Simulation summary

Task: estimate the r2SCAN result for Y2HgO4 (space group P-3m1, No. 164).
Answer: magnetic moment 0.00 Bohr magnetons per atom